Calculated properties

Ga/La co-doped zinc-blende AlN (8.33% Ga and 8.33% La, as fractions of cation sites), σ = 0, single SQS configuration, Al40Ga4La4N48 / r2SCAN+rVV10 / average Bader charge of Al 2.48 e / average Bader charge of La 1.79 e / average Bader charge of Ga 1.60 e / average Bader charge of N -2.35 e
wurtzite-structure AlN containing 16.7 at.% indium and 16.7 at.% lanthanum relative to total cations, σ = 0, single SQS configuration, Al32In8La8N48 / r2SCAN+rVV10 / average Bader charge of Al 2.48 e / average Bader charge of In 1.50 e / average Bader charge of La 1.81 e / average Bader charge of N -2.21 e
layered hexagonal (held flat) AlN with Ca on 16.7% of the cation sites and Hf on 16.7% of the cation sites, clamped to the wurtzite phase's (0001) plane at -2% biaxial strain, one quasi-random Al32Ca8Hf8N48 cell / r2SCAN+rVV10 / average Bader charge of Al 2.50 e / average Bader charge of Ca 1.38 e / average Bader charge of Hf 2.32 e / average Bader charge of N -2.28 e
Al0.75Sc0.25N with 6.25% cation-site Zr doping compensated by 2.08% cation-site vacancies in the layered-hexagonal (h-BN-type) phase, layers held planar, Al32Sc12Zr3N48 SQS supercell, one configuration, coherent with wurtzite (0001) at +1% biaxial strain / r2SCAN+rVV10 / average Bader charge of Al 2.52 e / average Bader charge of Sc 1.87 e / average Bader charge of Zr 2.30 e / average Bader charge of N -2.29 e
zinc blende Al0.67Sc0.33N with Zn on 8.33% of the cation sites and O on 8.33% of the anion sites, stress-free, one quasi-random Al28Sc16Zn4N44O4 cell / r2SCAN+rVV10 / average Bader charge of Al 2.48 e / average Bader charge of Sc 1.88 e / average Bader charge of Zn 1.08 e / average Bader charge of N -2.23 e / average Bader charge of O -1.45 e
rs-Al0.75Sc0.25N with 8.33 cation% Mg and 8.33 cation% Zr, σ = 0, single SQS configuration, Al28Sc12Zr4Mg4N48 / r2SCAN+rVV10 / average Bader charge of Al 2.52 e / average Bader charge of Sc 1.89 e / average Bader charge of Mg 1.71 e / average Bader charge of Zr 2.35 e / average Bader charge of N -2.28 e
cation-anion co-doped bulk Al0.67Sc0.33N in the graphite-like hexagonal phase (sheets held planar, Hf replacing 8.33% of cations and C replacing 8.33% of anions), σ = 0, single SQS configuration, Al28Sc16Hf4C4N44 / r2SCAN+rVV10 / average Bader charge of Al 2.50 e / average Bader charge of Sc 1.87 e / average Bader charge of Hf 2.27 e / average Bader charge of N -2.24 e / average Bader charge of C -2.62 e
zinc blende AlN with Sr on 16.7% of the cation sites and Ti on 16.7% of the cation sites, stress-free, one quasi-random Al32Sr8Ti8N48 cell / r2SCAN+rVV10 / average Bader charge of Al 2.47 e / average Bader charge of Ti 2.00 e / average Bader charge of Sr 1.42 e / average Bader charge of N -2.22 e
orthorhombic antipolar HfO2 (space group No. 61, Pbca) containing aluminum on 12.5% and tungsten on 6.25% of its cation sites, σ = 0, single SQS configuration, Hf26Al4W2O64 / r2SCAN+rVV10 / average Bader charge of Al 2.60 e / average Bader charge of Hf 2.73 e / average Bader charge of W 3.13 e / average Bader charge of O -1.37 e
orthorhombic antipolar HfO2 (space group No. 61, Pbca) containing aluminum on 6.25% and niobium on 6.25% of its cation sites, Hf28Al2Nb2O64 SQS supercell, one configuration, matched to the polar phase's (001) plane at 0% biaxial strain, own lowest-energy orientation / r2SCAN+rVV10 / average Bader charge of Al 2.60 e / average Bader charge of Hf 2.73 e / average Bader charge of Nb 2.88 e / average Bader charge of O -1.37 e
rock salt AlN with Be on 16.7% of the cation sites and Ti on 16.7% of the cation sites, stress-free, one quasi-random Al32Be8Ti8N48 cell / r2SCAN+rVV10 / average Bader charge of Al 2.54 e / average Bader charge of Ti 2.10 e / average Bader charge of Be 1.75 e / average Bader charge of N -2.34 e
layered hexagonal (held flat) Al0.67Sc0.33N with Ti on 8.33% of the cation sites and C on 8.33% of the anion sites, stress-free, one quasi-random Al28Sc16Ti4C4N44 cell / r2SCAN+rVV10 / average Bader charge of Al 2.50 e / average Bader charge of Sc 1.86 e / average Bader charge of Ti 1.95 e / average Bader charge of N -2.24 e / average Bader charge of C -2.27 e
wurtzite Al0.75Sc0.25N alloyed with Ca at 2.08% of the metal sites and O at 2.08% of the non-metal sites, σ = 0, single SQS configuration, Al35Sc12CaN47O / r2SCAN+rVV10 / average Bader charge of Al 2.50 e
P42/nmc-phase ZrO2 whose cation sites are 12.5% Al and whose O sites are 3.12% vacant, the vacancies compensating the dopant, Zr28Al4O62 SQS supercell, one configuration, matched to the polar phase's (111) plane at 0% biaxial strain, own lowest-energy orientation / r2SCAN+rVV10 (remark: the tetragonal cell is distorted, and is tetragonal only on average) / average Bader charge of Al 2.58 e / average Bader charge of Zr 2.69 e / average Bader charge of O -1.38 e